[DFT (PBEsol)] ruthenium at the Σ11 [1-10](332) symmetrical tilt grain boundary in body-centered cubic molybdenum, solute coverage of 1.07 nm⁻² (remark: the same calculation in r2SCAN missed its lab check): segregation energy at the most favorable segregation site, referenced to the lowest-energy bulk Mo site (negative means segregation is favorable) = -1.25 eV